DFT results

[vdW-DF-cx] Ga2TeSe, sheet, +2% uniaxial strain along a shortest lattice vector: energy relative to the unstrained cell = 2.397 meV/atom, uniaxial stress, positive in tension = 1.147 N/m
[GLLB-SC] O4 Si1 Ti1 (I4₁md): hole mass (harmonic mean over directions) = 2.213 m_e
[r2SCAN+rVV10] ordered Sn₀.₅Ge₀.₅Se₀.₂₅Te₀.₇₅ (Pm), biaxially strained by -0.5% in the (001) plane (remark: doubtful: two programs disagree under rev-vdW-DF2): lattice constant a = 4.664 Å
[PET-OMat-S (machine-learned potential)] ordered Na₀.₅Li₀.₅WO₂ (C2/m), uniaxial [010] strain of +1.5%: energy relative to the unstrained cell = 0.637 meV/atom, uniaxial stress, positive in tension = 0.912 GPa